Computed values

CH3 adsorbed on Ru(0001) precovered with 11.8 F per nm², 1.02 nm² cell by rev-vdW-DF2 -> shortest adsorbate-to-substrate C–Ru bond distance 2.21 Å, d_max(C-H) within the adsorbate 1.13 Å